DFT results

* monoclinic HfO2 [P21/c, #14], Zr_Hf-La_Hf complex, charge 0, spin 1/2, about C1 symmetry, nucleus: Hf with 7 O at 2.00 to 2.29 Å, 2.1 Å from the atom with the most spin: HSE06 (remark: the isotropic part lacks core polarization) isotropic ¹⁷⁷Hf hyperfine coupling a -23.6 MHz, axial ¹⁷⁷Hf hyperfine coupling b (A∥ = a + 2b) -1.13 MHz
* HfO4Zr [Pc, #7], Ta_Hf, polar orthorhombic phase, Hf and Zr in alternate (001) planes, charge -1, spin 1, about C1 symmetry, nucleus: Hf with 7 O at 2.05 to 2.27 Å, 3.53 Å from the atom with the most spin: DD-PBE0 on HSE06 geometries (remark: hardly checked against measurements for such a metal; the isotropic part lacks core polarization) isotropic ¹⁷⁷Hf hyperfine coupling a 5.92 MHz, axial ¹⁷⁷Hf hyperfine coupling b (A∥ = a + 2b) 0.24 MHz